Computed values

1. La3RhSn3 (C2/m): r2SCAN (remark: metallic, and in good metals electrons carry most of the heat) ratio of bulk modulus to shear modulus 2.47, longitudinal wave velocity 3.79 km s⁻¹, transverse elastic wave velocity vt 1.95 km s⁻¹, average elastic wave velocity vm 2.18 km s⁻¹, Debye temperature 212 K, minimum lattice thermal conductivity 0.46 W/mK
2. Ti3VIr2 (P-3m1): r2SCAN (remark: metallic, and in good metals electrons carry most of the heat) ratio of bulk modulus to shear modulus 2.26, longitudinal wave velocity 5.50 km s⁻¹, transverse elastic wave velocity vt 2.90 km s⁻¹, average elastic wave velocity vm 3.24 km s⁻¹, Debye temperature 394 K, minimum lattice thermal conductivity 1.0 W/mK
3. HfNi5P2 (Immm): r2SCAN (remark: metallic, and in good metals electrons carry most of the heat) ratio of bulk modulus to shear modulus 2.48, longitudinal wave velocity 5.93 km s⁻¹, transverse elastic wave velocity vt 3.04 km s⁻¹, average elastic wave velocity vm 3.40 km s⁻¹, Debye temperature 442 K, minimum lattice thermal conductivity 1.3 W/mK
4. MnSc2HfS6 (R3): r2SCAN ratio of bulk modulus to shear modulus 2.28, longitudinal wave velocity 5.69 km s⁻¹, transverse elastic wave velocity vt 2.99 km s⁻¹, average elastic wave velocity vm 3.34 km s⁻¹, Debye temperature 362 K, minimum lattice thermal conductivity 0.86 W/mK
5. Sr2ZnMnO2S2 (P3m1): r2SCAN ratio of bulk modulus to shear modulus 2.16, longitudinal wave velocity 5.13 km s⁻¹, transverse elastic wave velocity vt 2.74 km s⁻¹, average elastic wave velocity vm 3.06 km s⁻¹, Debye temperature 339 K, minimum lattice thermal conductivity 0.82 W/mK
6. YIrAl2 (Cmcm): r2SCAN (remark: metallic, and in good metals electrons carry most of the heat) ratio of bulk modulus to shear modulus 2.06, longitudinal wave velocity 4.78 km s⁻¹, transverse elastic wave velocity vt 2.60 km s⁻¹, average elastic wave velocity vm 2.90 km s⁻¹, Debye temperature 323 K, minimum lattice thermal conductivity 0.78 W/mK
7. Ca6NiSb2 (P-62m): r2SCAN+rVV10 ratio of bulk modulus to shear modulus 1.58, longitudinal wave velocity 4.58 km s⁻¹, transverse elastic wave velocity vt 2.68 km s⁻¹, average elastic wave velocity vm 2.97 km s⁻¹, Debye temperature 287 K, minimum lattice thermal conductivity 0.58 W/mK
8. C13H13NO2S (P21): r2SCAN+rVV10 ratio of bulk modulus to shear modulus 2.87, longitudinal wave velocity 3.55 km s⁻¹, transverse elastic wave velocity vt 1.73 km s⁻¹, average elastic wave velocity vm 1.94 km s⁻¹, Debye temperature 274 K, minimum lattice thermal conductivity 0.87 W/mK